Calculated properties

We ran harmonic transition-state theory on rev-vdW-DF2 on breakdown of CNH2 already adsorbed on molybdenum (111) into NH2* and adsorbed C (remark: this method missed its lab check on barriers; a lower minimum than the products' lies just after the saddle) and found that its log10 of the reverse rate constant in s⁻¹ at 300 °C, per site at unit coverages is 0.1. We ran harmonic transition-state theory on optB88-vdW//rev-vdW-DF2 on the reaction RuHCl(CO)3* → RuCl(CO)3* + H* on Ru(0001) (remark: the same calculation in rev-vdW-DF2 missed its lab check on barriers) and found that its log10 of the reverse rate constant in s⁻¹ at 300 °C, per site at unit coverages is 6.8. We ran harmonic transition-state theory on RPBE//rev-vdW-DF2 on the reaction CH3C* → CH2C* + H* on Si-terminated tetragonal MoSi2(112) (remark: the surface itself rearranges) and found that its log10 of the reverse rate constant in s⁻¹ at 300 °C, per site at unit coverages is 4.0. We ran harmonic transition-state theory on r2SCAN+rVV10//rev-vdW-DF2 on the reaction B2* → 2 B* on Si-terminated C54-TiSi2(111) (remark: the same calculation in rev-vdW-DF2 missed its lab check on barriers; the surface itself rearranges; the saddle has no imaginary mode on a rigid slab; the barrier may be too low, as DFT didn't follow the whole path) and found that its log10 of the reverse rate constant in s⁻¹ at 300 °C, per site at unit coverages is 0.5.